First-principles data

When Ba3Sc2W2O12 (space group Pn-3m) (ion: Zn, by: interstitial, directions: 1) is calculated with a learned potential (on structures that it relaxed and DFT didn't), the MLIP migration barrier of interstitial Zn along the lowest-energy path is 5.34 eV.